DFT results

## Ca<sub>3</sub>Sr<sub>2</sub>P<sub>4</sub> (space group P2<sub>1</sub>/c, no. 14), free carriers (electrons)
r²SCAN + SOC results
remark: The undoped crystal's own electrons and holes change the coefficient by 10 μV/K or more up to 10¹⁸ per cm³ at 900 K, and the second set's often at heavier doping and lower temperature too. Those values hang on the gap, and on giving electrons and holes the same relaxation time. r2SCAN usually makes a gap too narrow. HSE06 gives these bands a gap of 1.53 eV
Seebeck coefficient at 300 K (doping 1e+18 per cm³): -715 μV/K
Seebeck coefficient at 300 K (doping 1e+19 per cm³): -517 μV/K
Seebeck coefficient at 300 K (doping 1e+20 per cm³): -319 μV/K
Seebeck coefficient at 300 K (doping 1e+21 per cm³): -122 μV/K

## Al4TiO8 (space group C2/m), holes
r²SCAN + SOC results
remark: The holes are so heavy that they may hop rather than move in bands, which the calculation assumes
Seebeck coefficient at 300 K (doping 1e+18 per cm³): 742 μV/K
Seebeck coefficient at 300 K (doping 1e+19 per cm³): 543 μV/K
Seebeck coefficient at 300 K (doping 1e+20 per cm³): 346 μV/K
Seebeck coefficient at 300 K (doping 1e+21 per cm³): 154 μV/K